formula  case  functional  distance between In and its nearest neighbor F in the +1 charge state [Å]  magnitude of the In displacement from its lattice site for defect charge +1 [Å]  distance between In and its nearest neighbor F in the -1 charge state [Å]  magnitude of the In displacement from its lattice site for defect charge -1 [Å]  distance between In and its nearest neighbor F in the -3 charge state [Å]  magnitude of the In displacement from its lattice site for defect charge -3 [Å]
α-CaF2  point defect In_{Ca}  DD-RSH-CAM  2.19  0.00  2.63  0.00  2.56  0.62